We ran r2SCAN+SOC on NbZrInAl (space group P4mm, No. 99) and found that its volume is 19.2 Å³ per atom.
We ran MACE-MPA-0 (machine-learned potential) on Ag<sub>6</sub>O<sub>2</sub>ClBr (space group Cmmm, No. 65) (remark: doubtful) and found that its energy of formation is -0.23 eV per atom.
We ran PBEsol+SOC on NiTa<sub>2</sub>Cl<sub>12</sub> (space group P-1, No. 2) and found that its largest spin moment on one atom is 1.400 μB and its largest orbital moment on one atom, in size is 0.148 μB.
When TaNbW<sub>2</sub> (space group Fm-3m, No. 225) is calculated with PET-MAD-S 1.6 (machine-learned potential), the bulk modulus is 171 GPa.